Calculated properties

Formula	Space group	System	Functional	Remark	Isotropic hyperfine parameter a for ²⁷Al [MHz]	²⁷Al dipolar hyperfine coupling b (A∥ = a_iso + 2b) [MHz]
wurtzite AlN	P63mc	(C_N–Sc_Al) defect complex, charge 0, spin 1/2, about C3v symmetry, nucleus: Al with 4 N at 1.90 to 1.91 Å, 2.84 Å from the atom with the most spin	DD-PBE0 on HSE06 geometries	the isotropic part lacks core polarization	1.21	0.37